Al2MoTi3 [P-3m1, No. 164] by DFT (LDA) (remark: doubtful: it includes the strain energy of another functional's geometry) → E_form -0.37 eV/atom